DFT results

Crystal; Case; Theory; Remark; Result
amorphous In-Ga-Zn-O (In:Ga:Zn = 1:3:6); O atom (bonded to 1 Ga and 3 Zn at 1.87 to 2.06 Å), sample 7, generated by quenching, no defect introduced; r²SCAN; "such values missed their lab check; a learned potential made the glass"; "¹⁷O quadrupolar coupling constant C_Q -2.33 MHz; η (EFG) 0.70"
amorphous In-Ga oxide (In:Ga = 1:5); "O atom (bonded to 1 In and 2 Ga; 3.06 Å from the defect) at an O vacancy (charge 0; the missing O was bonded to 1 In and 2 Ga; nearest metals Ga at 1.5 Å, Ga at 1.7 Å, In at 2.2 Å, Ga at 3.5 Å and Ga at 3.6 Å)"; r²SCAN; "such values missed their lab check; a learned potential made the glass"; "¹⁷O quadrupolar coupling constant C_Q 5.39 MHz; η (EFG) 0.87"
amorphous In-Ga-Zn-O (In:Ga:Zn = 10:1:1); "O atom (bonded to 4 In; 3.57 Å from the defect) at an O vacancy (charge 0; the missing O was bonded to 3 In and 1 Ga; nearest metals Ga at 1.5 Å, In at 2.2 Å, In at 2.2 Å, In at 2.8 Å and In at 3.6 Å)"; r²SCAN; "such values missed their lab check; a learned potential made the glass; the structure isn't a minimum in HSE06; includes a lasting rearrangement of the glass; the sign means little, as η is near 1"; "¹⁷O quadrupolar coupling constant C_Q 0.47 MHz; η (EFG) 0.91"
amorphous ternary oxide containing indium and zinc in a mole ratio of 1 to 5; O atom (bonded to 4 Zn at 1.92 to 2.16 Å), sample 3, generated by quenching, no defect introduced; HSE06 on r2SCAN geometries; "such values missed their lab check; a learned potential made the glass"; ¹⁷O quadrupolar coupling constant C_Q 2.79 MHz
amorphous In-Ga-Zn-O (In:Ga:Zn = 1:4:1); "O atom (bonded to 1 In, 1 Ga and 1 Zn; 3.61 Å from the defect) at interstitial H (charge +1; as a hydroxyl; nearest metals Ga at 2.2 Å, Zn at 2.4 Å, Ga at 2.7 Å, In at 2.8 Å and In at 2.9 Å)"; LAK on r2SCAN geometries; "such values missed their lab check; a learned potential made the glass"; ¹⁷O quadrupolar coupling constant C_Q 4.68 MHz
amorphous ternary oxide containing indium and gallium in a mole ratio of 1 to 2; O atom (bonded to 1 In and 2 Ga at 1.83 to 2.11 Å) (the lower in coupling of 2 such), sample 7, generated by quenching, no defect introduced; r²SCAN; "such values missed their lab check; a learned potential made the glass"; "¹⁷O quadrupolar coupling constant C_Q 4.76 MHz; η (EFG) 0.38"
a-InGaZnO₄ model prepared by cooling at 270 K/ps; "O atom (bonded to 1 In, 1 Ga and 1 Zn; to 2 Ga and 1 Zn without the defect; 3.00 Å from the defect) at an O vacancy with one H 2.7 Å away (charge -1; as H on metal; the missing O was bonded to 1 In, 1 Ga and 1 Zn; the metals nearest to the vacant site are In at 1.3 Å, Ga at 1.6 Å, Zn at 2.7 Å, In at 3.1 Å and Ga at 3.4 Å)"; r²SCAN; "such values missed their lab check; a learned potential made the glass; metals trap two of the electrons, and in HSE06 such forms are almost never as stable as charge +1"; "¹⁷O quadrupolar coupling constant C_Q 3.72 MHz; η (EFG) 0.44"
amorphous In-Zn oxide (In:Zn = 1:3); O atom (bonded to 1 In and 3 Zn at 1.90 to 2.17 Å), defect-free, quenched sample 5; r²SCAN; "such values missed their lab check; a learned potential made the glass"; "¹⁷O quadrupolar coupling constant C_Q 1.06 MHz; η (EFG) 0.24"
amorphous In-Ga-Zn-O (In:Ga:Zn = 2:1:3); "O atom (bonded to 2 In and 2 Zn; 3.86 Å from the defect) at interstitial H (charge -1; as a hydroxyl; nearest metals Zn at 2.4 Å, Ga at 2.4 Å, Zn at 2.4 Å, Zn at 2.7 Å and Ga at 3.1 Å)"; LAK on r2SCAN geometries; "such values missed their lab check; a learned potential made the glass; it may ionize in a larger cell; metals trap two of the electrons, and in HSE06 such forms are almost never as stable as charge +1"; ¹⁷O quadrupolar coupling constant C_Q 2.43 MHz
amorphous In-Ga-Zn-O (In:Ga:Zn = 2:1:2); "O atom (bonded to 2 In and 2 Zn; to 2 In and 1 Zn without the defect; 3.00 Å from the defect) at an O vacancy holding two H (charge +2; as one H on metal and a hydroxyl; the missing O was bonded to 1 In, 1 Ga and 1 Zn; nearest metals Ga at 1.7 Å, In at 2.3 Å, Zn at 2.4 Å, In at 3.3 Å and Zn at 3.4 Å)"; HSE06 on r2SCAN geometries; "such values missed their lab check; a learned potential made the glass; the sign means little, as η is near 1"; ¹⁷O quadrupolar coupling constant C_Q -2.15 MHz
amorphous Ga₂O₃ (a-Ga₂O₃); "O atom (bonded to 3 Ga; 2.77 Å from the defect) at an O vacancy (charge +2; the missing O was bonded to 3 Ga; nearest metals Ga at 1.6 Å, Ga at 2.0 Å, Ga at 2.1 Å, Ga at 3.6 Å and Ga at 3.6 Å)"; r²SCAN; "such values missed their lab check; a learned potential made the glass; includes a lasting rearrangement of the glass"; "¹⁷O quadrupolar coupling constant C_Q 5.40 MHz; η (EFG) 0.10"
amorphous In-Ga-Zn-O (In:Ga:Zn = 2:3:1); "O atom (bonded to 1 In, 1 Ga and 1 Zn; 3.63 Å from the defect) at an O vacancy with one H 2.5 Å away (charge -1; as H on metal; the missing O was bonded to 2 Ga and 1 Zn; the metals nearest to the vacant site are Ga at 1.4 Å, Zn at 1.6 Å, Ga at 2.9 Å, Ga at 3.4 Å and Zn at 3.4 Å)"; r²SCAN; "such values missed their lab check; a learned potential made the glass; metals trap two of the electrons, and in HSE06 such forms are almost never as stable as charge +1"; "¹⁷O quadrupolar coupling constant C_Q 5.96 MHz; η (EFG) 0.33"